r²SCAN gives intermetallic IrRhAl$_2$ (P4/mmm) a lowest zone-centre optic mode frequency (negative when imaginary) of 127.1 cm-1. GGA-PBEsol gives RbLaAsCl (R3m) a mean atomic volume of 32.8 Å3/atom.